{"formula": "4H-silicon carbide", "case": "Ni-on-Si substitution, 4H polytype, charge +1, spin 1/2, on the hexagonal site of Si, about Cs symmetry, nucleus: Ni with 4 C at 1.92 to 1.94 Å, part of the defect and with the most spin", "xc": "r2SCAN on HSE06 geometries", "remark": "not checked against measurements", "quadrupole coupling eQVzz/h of ⁶¹Ni [MHz]": -37.0}